DFT results

Ge<sub>24</sub>Sb<sub>35</sub>Se<sub>41</sub> glass (at.%) by r2SCAN with HSE06's shift (remark: a learned potential made the glass; this method failed a lab check: Tauc gap, between like materials) → calculated Tauc bandgap E<sub>g</sub> 0.617 eV
amorphous Ga79Si21 oxide by r2SCAN+rVV10 (remark: a learned potential made the glass) → gravimetric density 4.416 g cm⁻³, Young's modulus of elasticity 94.9 GPa, average cation CN 4.47, avg. bond length 1.843 Å, ΔE<sub>f</sub> -2.20 eV per atom